Calculated properties

When a LiO2(100) slab (Pbca) is calculated with DFT-r2SCAN (remark: perhaps lowered by a distortion), the surface energy per unit area is 0.1 J m-2.
We ran r2SCAN+U on a MoFeF6(01-12) slab (R-3) and found that its surface energy per unit area is 0.7 J m-2.
We ran r2SCAN+rVV10 on the (110) surface of Cs2SrCdI6 (P21/c) and found that its surface energy per unit area is 0.2 J m-2.
When a Ga7Ni12GeAs4(120) slab (Pm) (ISPIN = 1) is calculated with DFT-r2SCAN, the surface energy per unit area is 1.5 J m-2.
When a Pd4Ni3Mg(100) slab (P4/mmm) is calculated with DFT-r2SCAN, the surface energy per unit area is 1.8 J m-2.
We ran DFT-PBEsol on a Mn7Nb4Zr2(01-18) slab (R-3m) (ISPIN = 1) and found that its surface energy per unit area is 2.9 J m-2.
When an Al3FeZnCu2Te8(104) slab (P-421m) is calculated with r2SCAN+rVV10, the surface energy per unit area is 0.5 J m-2.
We ran DFT-r2SCAN on the (010) surface of Ti2BC (Cmcm) and found that its surface energy per unit area is 2.3 J m-2.
We ran DFT-r2SCAN on a Si3B22C4(001) slab (Cm) (remark: may be polar) and found that its surface energy per unit area is 2.4 J m-2.
When the (311) surface of Cr3FeNiSiC (F-43m) is calculated with DFT-r2SCAN, the surface energy per unit area is 2.5 J m-2.
When a BiAg2IO6(2-1-13) slab (R-3) is calculated with r2SCAN+rVV10, the surface energy per unit area is 1.0 J m-2.
When a Pd3S2(01-12) slab (R32) is calculated with DFT-r2SCAN, the surface energy per unit area is 0.6 J m-2.
When a NaSbO3(041) slab (Cmcm) is calculated with DFT-r2SCAN (remark: may be polar), the surface energy per unit area is 1.2 J m-2.
We ran DFT-r2SCAN on the (11-20) surface of ThFe2 (P63/mmc) and found that its surface energy per unit area is 1.5 J m-2.
We ran DFT-r2SCAN on a CaLiAs(111) slab (P4/nmm) and found that its surface energy per unit area is 0.8 J m-2.
When the (10-12) surface of TiTaB4 (P6/mmm) is calculated with DFT-r2SCAN, the surface energy per unit area is 2.5 J m-2.
When a NaF3(10-14) slab (R-3m) is calculated with DFT-r2SCAN, the surface energy per unit area is 0.2 J m-2.
We ran r2SCAN+rVV10 on the (100) surface of BiSbSe3 (P21/m) and found that its surface energy per unit area is 0.2 J m-2.
When a BeNa2O2(112) slab (I-42d) is calculated with DFT-r2SCAN (remark: may be polar), the surface energy per unit area is 0.4 J m-2.
We ran r2SCAN+rVV10 on a ReCd4Na5O10(131) slab (C2/m) and found that its surface energy per unit area is 0.9 J m-2.
When a TcTi2O6(001) slab (P2/m) is calculated with DFT-r2SCAN, the surface energy per unit area is 1.4 J m-2.
When a CsMgB3F12(11-23) slab (R-3) is calculated with DFT-r2SCAN, the surface energy per unit area is 0.4 J m-2.
We ran DFT-r2SCAN on an Os8ReMo(051) slab (Amm2) and found that its surface energy per unit area is 3.5 J m-2.
We ran DFT-r2SCAN on a Cm6NiSb2(312) slab (Immm) and found that its surface energy per unit area is 0.8 J m-2.
When a Li2CsAs(211) slab (I41/amd) is calculated with DFT-r2SCAN (remark: perhaps lowered by a distortion), the surface energy per unit area is 0.3 J m-2.
We ran r2SCAN+rVV10 on a CdNa4O3(101) slab (Imm2) (remark: may be polar) and found that its surface energy per unit area is 0.7 J m-2.
When a Th3La2(105) slab (I4/mmm) is calculated with r2SCAN+rVV10, the surface energy per unit area is 1.1 J m-2.
When a Ga2GeS(211) slab (I-42d) is calculated with r2SCAN+rVV10, the surface energy per unit area is 0.8 J m-2.
When a FePTe(31-1) slab (P21/c) (ISPIN = 1) is calculated with DFT-r2SCAN, the surface energy per unit area is 1.1 J m-2.
When the (10-11) surface of Ti2Ni9Si (R-3m) (no spin) is calculated with DFT-r2SCAN, the surface energy per unit area is 2.5 J m-2.
We ran DFT-r2SCAN on a Zr2Mn2Y2CaNaO12(22-3) slab (Cc) (remark: may be polar) and found that its surface energy per unit area is 1.3 J m-2.
When a TaZrN3(121) slab (Pnma) is calculated with DFT-r2SCAN, the surface energy per unit area is 1.7 J m-2.